First-principles data

Q: What does Boltzmann equation in PET-OMat, on a structure that the potential relaxed and DFT didn't, with P's mass set to 74.9 give for AcP (Fm-3m) (temperature: 300, mass of: P, mass: 74.9)?
A: The relative coherence contribution to the lattice thermal conductivity at 300 K (BTE, machine-learned potential, mass of one element modified) is 0.00 %, the four-phonon scattering fraction for heat-carrying phonons at 300 K (BTE, MLIP, one element's mass changed) is 14.0 %, the mean free path above which phonons carry half of the heat at 300 K (Boltzmann transport equation, machine-learned potential, altered mass for one element) is 36.6 nm, the phonon BTE thermal conductivity in the a direction at 300 K from an ML potential with a modified mass for one atomic species is 9.39 W/m·K, the b-axis lattice thermal conductivity κ_lat at 300 K with mass substitution on one element (machine-learned interatomic potential, phonon BTE) is 9.39 W/m·K and the MLIP-based κph parallel to c at 300 K from the Peierls–Boltzmann equation, with one element assigned a different atomic mass is 9.39 W/m·K.

Q: What does Boltzmann equation in PET-OMat, on a structure that the potential relaxed and DFT didn't, with Ba's mass set to 85.5 give for BaErCuSe3 (Cmcm) (temperature: 300, mass of: Ba, mass: 85.5)?
A: The relative coherence contribution to the lattice thermal conductivity at 300 K (BTE, machine-learned potential, mass of one element modified) is 7.13 %, the four-phonon scattering fraction for heat-carrying phonons at 300 K (BTE, MLIP, one element's mass changed) is 11.0 %, the mean free path above which phonons carry half of the heat at 300 K (Boltzmann transport equation, machine-learned potential, altered mass for one element) is 18.0 nm, the phonon BTE thermal conductivity in the a direction at 300 K from an ML potential with a modified mass for one atomic species is 2.74 W/m·K, the b-axis lattice thermal conductivity κ_lat at 300 K with mass substitution on one element (machine-learned interatomic potential, phonon BTE) is 1.03 W/m·K and the MLIP-based κph parallel to c at 300 K from the Peierls–Boltzmann equation, with one element assigned a different atomic mass is 1.46 W/m·K.

Task: estimate the Boltzmann equation in PET-MAD, on a structure that the potential relaxed and DFT didn't, with Al's mass set to 115 result for AlSiSe3 (P-31m) (temperature: 300, grain: 20, mass of: Al, mass: 115.0).
Answer: relative coherence contribution to the lattice thermal conductivity at 300 K (BTE, machine-learned potential, mass of one element modified) 3.45 %, four-phonon scattering fraction for heat-carrying phonons at 300 K (BTE, MLIP, one element's mass changed) 4.5 %, mean free path above which phonons carry half of the heat at 300 K (Boltzmann transport equation, machine-learned potential, altered mass for one element) 49.5 nm, phonon BTE thermal conductivity in the a direction at 300 K from an ML potential with a modified mass for one atomic species 5.14 W/m·K, b-axis lattice thermal conductivity κ_lat at 300 K with mass substitution on one element (machine-learned interatomic potential, phonon BTE) 5.14 W/m·K and MLIP-based κph parallel to c at 300 K from the Peierls–Boltzmann equation, with one element assigned a different atomic mass 1.29 W/m·K

Task: estimate the Boltzmann equation in PET-MAD, on a structure that the potential relaxed and DFT didn't, with Y's mass set to 140.1 result for Y6WO12 (R-3) (temperature: 300, mass of: Y, mass: 140.1).
Answer: relative coherence contribution to the lattice thermal conductivity at 300 K (BTE, machine-learned potential, mass of one element modified) 14.07 %, four-phonon scattering fraction for heat-carrying phonons at 300 K (BTE, MLIP, one element's mass changed) 6.3 %, mean free path above which phonons carry half of the heat at 300 K (Boltzmann transport equation, machine-learned potential, altered mass for one element) 25.8 nm, phonon BTE thermal conductivity in the a direction at 300 K from an ML potential with a modified mass for one atomic species 3.44 W/m·K, b-axis lattice thermal conductivity κ_lat at 300 K with mass substitution on one element (machine-learned interatomic potential, phonon BTE) 3.44 W/m·K and MLIP-based κph parallel to c at 300 K from the Peierls–Boltzmann equation, with one element assigned a different atomic mass 4.80 W/m·K